Simulation summary

At the r2SCAN on HSE06 geometries level, Au on Zr's site in monoclinic ZrO2 (space group P21/c) (charge 0, spin 1/2, about C1 symmetry, nucleus: Zr with 7 O at 2.05 to 2.29 Å, 2.12 Å from the atom with the most spin) (remark: this charge is never the stable one; the isotropic part is numerically unsure by about 3 MHz; the isotropic part lacks core polarization; in a test radical the isotropic part was over 25% off the all-electron value) shows a ⁹¹Zr Fermi contact term A_iso of 11.2 MHz.
At the DD-PBE0 on HSE06 geometries level, the Ta_Hf defect in ordered Hf0.5Zr0.5O2 (space group Pc) (polar orthorhombic phase, Hf and Zr in alternate (001) planes, charge -2, spin 1/2, about C1 symmetry, nucleus: Zr with 7 O at 2.04 to 2.25 Å, 3.4 Å from the atom with the most spin) (remark: hardly checked against measurements for such a metal; this charge is never the stable one; the isotropic part is numerically unsure by about 3 MHz; the isotropic part lacks core polarization) shows a ⁹¹Zr Fermi contact term A_iso of -13.7 MHz.